Compound, Symmetry, Functional, Rigidity modulus [GPa], Elastic modulus [GPa]
BaIBr, Pnma, r2SCAN+rVV10, 14, 37
Cs2HfO3, Cmcm, r2SCAN, 21, 55
Ni2FeSbO6, R3, r2SCAN+U, 93, 241
LiZrSn, P4/nmm, r2SCAN, 31, 82